Calculated properties

monoclinic MgZn$_{2}$O$_{3}$ (space group #8), +1.6% [100] uniaxial strain / PBE / a-axis lattice constant: 12.13 angstrom / b: 3.284 angstrom / c lattice constant: 7.712 angstrom / ρ$_{calc}$: 4.538 g/cc / avg. NN distance r$_{NN}$: 1.995 angstrom / distance from magnesium to the closest atom in its first coordination shell: 1.979 angstrom
Ba2SnZrO6 (space group P4/mmm) / PBE+D3(BJ)-ATM (remark: doubtful) / hole effective mass (harmonic mean over directions): 1.395 mₑ